First-principles data

At the PBE level, Fe4Co3Pd (P4/mmm) (P4/mmm order with 33% unlike pairs) (remark: doubtful: it includes the strain energy of another functional's geometry) shows a total-energy difference E − E(ordered Im$\bar{3}$m) of -30.18 meV/atom.
At the r2SCAN+rVV10 level, tetragonal Ag$_4$Mg$_3$Sc (#123) (50% unlike-species pairs, P4/mmm ordering) (remark: doubtful: it includes the strain energy of another functional's geometry) shows a total-energy difference E − E(ordered Im$\bar{3}$m) of -45.80 meV/atom.
According to rVV10, Ru3RhAl4 (P4/mmm) (P4/mmm order with 33% unlike pairs) has a total-energy difference E − E(ordered Im$\bar{3}$m) of -3.042 meV/atom.